We ran RPBE on rescaled r2SCAN geometries on Arᵢ in molybdenum mononitride (Pnma, #62) (Ar kicks one N atom off its site and occupies it, Ar pressure of 1 bar, assuming no compound formation) (remark: not checked against measurements; the defect's cell may have distorted, which slightly raises its energy; the small cell strains the interstitial, raising its energy) and found that its log10 of the equilibrium concentration of dissolved Ar in atoms per host atom at 100 °C is -180.0, its log10 of the equilibrium concentration of dissolved Ar in atoms per host atom at 400 °C is -102.9 and its log10 of the equilibrium concentration of dissolved Ar in atoms per host atom at 800 °C is -67.2.